Computed values

We ran DFT (r2SCAN) on a bismuth-on-tellurium substitution (site 2 of 3) in a sheet of Hf2TaS3Te3 (on 1 of 9 sublattice sites) and found that its lattice constant a is 3.663 Å, its cell length b is 19.30 Å, its separation of the outermost nuclei along the surface normal is 3.987 Å, its mean dopant-site bond length (CN = 3) is 2.964 Å and its ΔA_atom/A_atom is -0.710 %.